Simulation summary

[r2SCAN meta-GGA] Ca2Rh3NiGa4 in P-4m2, neutral rhodium antisite on the gallium site (site 3 of 3), 30-atom cell, from the pure elements: defect formation energy = 1.90 eV
[DFT (PBEsol)] CsCr5Se8 in C2/m, neutral missing chromium atom (site 3 of 3), 28-atom cell, from the pure elements (remark: doubtful: it relaxed to a cell whose proportions differ from the given one's by over 8%): defect formation energy = 1.77 eV
[DFT (PBEsol)] Au3TaSe4 in P-43m, neutral missing gold atom, 32-atom cell, from the pure elements: defect formation energy = 0.27 eV
[HSE06 hybrid DFT] ZnO in P3m1, neutral missing oxygen atom (site 2 of 5), 30-atom cell, O-rich (remark: doubtful: it includes the strain energy of another functional's geometry): defect formation energy = 4.02 eV
[r2SCAN meta-GGA] Hf2Nb2CN3 in P2/m, neutral B interstitial, 32-atom cell, from the pure elements: defect formation energy = 3.03 eV
[PET-OMat-S (machine-learned potential)] La2MnPt3As4 in P-4m2, neutral missing lanthanum atom, 30-atom cell, from the pure elements (remark: not the ground state): defect formation energy = 3.57 eV
[PET-OMAD-S (machine-learned potential)] Cs2TcBr4I2 in I4/mmm, neutral Tc vacancy, 36-atom cell, from the pure elements: defect formation energy = 2.32 eV
[BEEF-vdW] Zr4Nb2C3N3 in C2/m, neutral Nb vacancy, 36-atom cell, from the pure elements (remark: doubtful: it includes the strain energy of another functional's geometry): defect formation energy = 3.78 eV
[HSE06 hybrid DFT] Ti5Zn2Ga5 in C2/m, neutral Zn vacancy, 36-atom cell, from the pure elements (remark: doubtful: it includes the strain energy of another functional's geometry): defect formation energy = 1.25 eV
[r2SCAN meta-GGA] Cr2TiO4 in Fddd, neutral missing chromium atom, 28-atom cell, from the pure elements: defect formation energy = 2.38 eV
[HSE06 hybrid DFT] TaPdZn2 in P4/mmm, neutral Zn-on-Ta antisite, 32-atom cell, from the pure elements (remark: doubtful: it includes the strain energy of another functional's geometry): defect formation energy = 0.41 eV
[r2SCAN+D3(BJ)-ATM] Al2AsSb in P3m1, neutral missing arsenic atom (site 1 of 2), 32-atom cell, from the pure elements: defect formation energy = 4.22 eV
[r2SCAN meta-GGA] Ti3VGe4Si4 in C2, neutral silicon antisite on the germanium site (next to 3 Ge, 2 Si, 2 Ti and 3 V), 36-atom cell, from the pure elements: defect formation energy = -0.26 eV
[r2SCAN meta-GGA] Zn3Al2Te6 in R3, neutral Al vacancy (site 2 of 2), 33-atom cell, from the pure elements: defect formation energy = 3.57 eV
[MACE-MPA-0+D3(BJ) (machine-learned potential)] YAgPd6O8 in Pm-3, neutral Pd vacancy, 32-atom cell, from the pure elements: defect formation energy = 1.46 eV
[r2SCAN meta-GGA] InGa2AlAs4 in C2/m, neutral aluminum antisite on the gallium site, 32-atom cell, from the pure elements (remark: doubtful: it includes the strain energy of another functional's geometry): defect formation energy = -0.55 eV
[r2SCAN+rVV10] Rh2Ni5Al7 in P2/m, neutral Rh-on-Al antisite (site 4 of 4), 28-atom cell, from the pure elements (remark: doubtful: it includes the strain energy of another functional's geometry): defect formation energy = 2.23 eV
[HSE06 hybrid DFT] Mg3Y3AuAgCu in P3, neutral Ag interstitial, 27-atom cell, from the pure elements (remark: doubtful: it includes the strain energy of another functional's geometry): defect formation energy = 1.34 eV
[DFT-LDA] Zr3Ti3Ge2Si in P31m, neutral missing germanium atom, 27-atom cell, from the pure elements (remark: doubtful: it includes the strain energy of another functional's geometry): defect formation energy = 4.51 eV
[AM05] CaAgRhH6 in F-43m, neutral missing silver atom, 72-atom cell, from the pure elements (remark: doubtful: it includes the strain energy of another functional's geometry): defect formation energy = 1.79 eV
[r2SCAN+SOC] TaNb5As3P3 in Imm2, neutral missing tantalum atom, 48-atom cell, from the pure elements (remark: doubtful: it includes the strain energy of another functional's geometry): defect formation energy = 3.73 eV
[DFT-LDA] PtCu6Zn in P4/mmm, neutral Pt-on-Cu antisite (site 1 of 2), 32-atom cell, from the pure elements (remark: doubtful: it includes the strain energy of another functional's geometry): defect formation energy = -0.54 eV
[GAM] NiSnTe4 in P2/m, neutral missing tellurium atom (next to 2 Ni), 24-atom cell, from the pure elements (remark: doubtful: it includes the strain energy of another functional's geometry): defect formation energy = -0.65 eV
[HSE06 hybrid DFT] Nb6Mo5Rh in C2/m, neutral missing niobium atom (next to 6 Mo and 2 Rh), 24-atom cell, from the pure elements (remark: doubtful: it includes the strain energy of another functional's geometry): defect formation energy = 5.02 eV
[r2SCAN meta-GGA] Nb2CrIr9 in P4/mmm, neutral missing iridium atom (site 3 of 4), 48-atom cell, from the pure elements: defect formation energy = 2.95 eV
[PET-OMAD-S (machine-learned potential)] Ca2Cu4GaSi3 in P-4m2, neutral missing copper atom (site 3 of 3), 30-atom cell, from the pure elements: defect formation energy = 0.90 eV
[r2SCAN+rVV10] Ti2Pt in I4/mmm, neutral N interstitial, 27-atom cell, from the pure elements (remark: doubtful): defect formation energy = -2.11 eV
[HSE06 hybrid DFT] BaCaRh2Ge2 in P4mm, neutral missing rhodium atom, 24-atom cell, from the pure elements (remark: doubtful: it includes the strain energy of another functional's geometry): defect formation energy = 2.53 eV
[DFT-LDA] TiNb2WAl12 in Cmm2, neutral hydrogen interstitial, 48-atom cell, from the pure elements (remark: doubtful: it includes the strain energy of another functional's geometry): defect formation energy = 0.21 eV
[r2SCAN+SOC] Ba4Ga2O in P2_1/m, neutral gallium self-interstitial, 28-atom cell, from the pure elements (remark: doubtful: it includes the strain energy of another functional's geometry): defect formation energy = -1.11 eV
[HSE06 hybrid DFT] WMo3S4Te4 in Pmm2, neutral missing tellurium atom (next to 2 Mo and 1 W), 24-atom cell, from the pure elements (remark: doubtful: it includes the strain energy of another functional's geometry): defect formation energy = 2.84 eV
[r2SCAN meta-GGA] Mg2CdHg4Te7 in Cm, neutral tellurium self-interstitial, 42-atom cell, from the pure elements: defect formation energy = 1.34 eV